{"compound": "amorphous GaZnO_x (Ga/Zn = 2/1)", "system": "O atom (bonded to 3 Ga; 3.51 Å from the defect) at an O vacancy (charge +2; the missing O was bonded to 3 Ga; nearest metals Ga at 1.9 Å, Ga at 1.9 Å, Ga at 2.1 Å, Ga at 3.2 Å and Zn at 3.5 Å)", "method": "r2SCAN", "remark": "such values missed their lab check; a learned potential made the glass; includes a lasting rearrangement of the glass; the sign means little, as η is near 1", "¹⁷O quadrupolar coupling constant C_Q [MHz]": -4.88, "ηQ": 0.97}
{"compound": "amorphous In-Ga-Zn oxide (In:Ga:Zn = 3:2:1)", "system": "O atom (bonded to 1 In and 2 Ga at 1.82 to 2.11 Å), defect-free, quenched sample 4", "method": "r2SCAN", "remark": "such values missed their lab check; a learned potential made the glass", "¹⁷O quadrupolar coupling constant C_Q [MHz]": 3.63, "ηQ": 0.85}
{"compound": "amorphous In-Ga oxide (In:Ga = 1:2)", "system": "O atom (bonded to 1 In and 2 Ga at 1.90 to 2.07 Å), defect-free, quenched sample 8", "method": "r2SCAN", "remark": "such values missed their lab check; a learned potential made the glass", "¹⁷O quadrupolar coupling constant C_Q [MHz]": 4.23, "ηQ": 0.61}
{"compound": "amorphous InGaO_x (In/Ga = 1/5)", "system": "O atom (bonded to 3 Ga; 2.81 Å from the defect) at an O vacancy (charge +2; the missing O was bonded to 3 Ga; nearest metals Ga at 1.8 Å, Ga at 2.0 Å, Ga at 2.3 Å, Ga at 2.5 Å and Ga at 3.2 Å)", "method": "HSE06 on r2SCAN geometries", "remark": "such values missed their lab check; a learned potential made the glass; includes a lasting rearrangement of the glass", "¹⁷O quadrupolar coupling constant C_Q [MHz]": 6.54}
{"compound": "amorphous In-Ga-Zn oxide (In:Ga:Zn = 2:3:1)", "system": "O atom (bonded to 1 In, 1 Ga and 1 Zn; 3.78 Å from the defect) at an O vacancy holding two H (charge 0; as two H on metals; the missing O was bonded to 2 In and 2 Ga; nearest metals Ga at 2.2 Å, In at 2.3 Å, In at 2.4 Å, Ga at 2.5 Å and In at 3.4 Å)", "method": "HSE06 on r2SCAN geometries", "remark": "such values missed their lab check; a learned potential made the glass", "¹⁷O quadrupolar coupling constant C_Q [MHz]": 5.26}
{"compound": "amorphous InZnO_x (In/Zn = 2/1)", "system": "O atom (bonded to 4 In at 2.11 to 2.40 Å), defect-free, quenched sample 5", "method": "HSE06 on r2SCAN geometries", "remark": "such values missed their lab check; a learned potential made the glass", "¹⁷O quadrupolar coupling constant C_Q [MHz]": 3.04}
{"compound": "amorphous 1:4:1 indium-gallium-zinc oxide", "system": "O atom (bonded to 1 In and 2 Ga at 1.85 to 2.10 Å), defect-free, quenched sample 5", "method": "r2SCAN", "remark": "such values missed their lab check; a learned potential made the glass", "¹⁷O quadrupolar coupling constant C_Q [MHz]": 5.83, "ηQ": 0.27}
{"compound": "amorphous InGaZnO₄ quenched at 3 K/ps", "system": "O atom (bonded to 3 In and 1 Ga; 2.59 Å from the defect) at an O vacancy with one H 3.6 Å away (charge -1; as H on metal; the missing O was bonded to 2 In and 1 Zn; the metals nearest to the vacant site are Zn at 1.4 Å, Ga at 1.5 Å, In at 2.4 Å, Zn at 2.9 Å and Zn at 3.5 Å)", "method": "HSE06 on r2SCAN geometries", "remark": "such values missed their lab check; a learned potential made the glass; metals trap two of the electrons, and in HSE06 such forms are almost never as stable as charge +1", "¹⁷O quadrupolar coupling constant C_Q [MHz]": -2.26}